Within PBEsol, molybdenum diffusion along the (20-21)[1-210] symmetric tilt grain boundary in hexagonal close-packed ruthenium (remark: the same calculation in r2SCAN missed its lab check) is found to have an Em of the Mo–vacancy complex on Ru sites, ∥ [1-210] of 1.46 eV and an Em of the Mo–vacancy complex on Ru sites, ∥ [10-1-4] of 2.83 eV.